First-principles data

- SiICH2CHCH2 on the Ni/Si-terminated NiSi(010) surface (b < a < c setting): rev-vdW-DF2 total net Bader charge summed over the adsorbate atoms -1.12 e, ΔΦ upon adsorption (1 adsorbate per 1.16 nm²) -0.46 eV, harmonic ν_max of the adsorbate 2997 cm⁻¹
- amorphous InGaZnO4, Ga atom (bonded to 5 O; 3.15 Å from the defect) at an O vacancy (charge +2; the missing O was bonded to 2 Ga and 1 Zn; nearest metals Zn at 1.6 Å, Ga at 2.3 Å, Ga at 2.3 Å, Ga at 2.6 Å and Ga at 3.2 Å): r2SCAN (remark: such values missed their lab check; a learned potential made the glass) nuclear quadrupole coupling constant C_Q of ⁷¹Ga -17.3 MHz, electric field gradient asymmetry parameter 0.71